DFT results

* Sn on Ga's site with added H near the interface of amorphous Al2O3 on β-Ga2O3(-201), 0.5 Å from interface 1 on the β-Ga2O3 side: HISS (remark: one site in one model; a metastable level in HSE06; the same calculation in HSE06 missed its lab check) transition level above valence band of β-Ga2O3 (+2/+1) 5.08 eV
* H interstitial in the interfacial region of amorphous SiO2 on the (-201) surface of β-Ga2O3, host a-SiO2, depth from interface 2: 1.6 Å, bonded neighbors: 1 O at q = +1, 1 Ga at q = -1: TASK (remark: one site in one model; one charge is only metastable; the H stays a proton, with its electrons on the stack's own atoms; its depth differs with its charge; the same calculation in HSE06 missed its lab check) transition level above valence band of β-Ga2O3 (+1/0) 5.86 eV